DFT results

[DFT (r2SCAN)] trigonal NaLi₂Ba₃H₉ [#164], at 300 K: Λ_median of heat-carrying phonons = 40 nm, median group velocity of heat-carrying phonons = 2.4 km s⁻¹, median lifetime of heat-carrying phonons = 16 ps
[DFT (r2SCAN)] Er2O2S [P-3m1], at 600 K: Λ_median of heat-carrying phonons = 27 nm, median group velocity of heat-carrying phonons = 2.6 km s⁻¹, median lifetime of heat-carrying phonons = 10 ps
[DFT (r2SCAN)] tetragonal AgCu₂VSe₄ [#111], at 300 K: Λ_median of heat-carrying phonons = 100 nm, median group velocity of heat-carrying phonons = 1.5 km s⁻¹, median lifetime of heat-carrying phonons = 57 ps
[DFT (r2SCAN)] monoclinic Dy₂OS₂ [#14], at 600 K: Λ_median of heat-carrying phonons = 20 nm, median group velocity of heat-carrying phonons = 2.3 km s⁻¹, median lifetime of heat-carrying phonons = 7.8 ps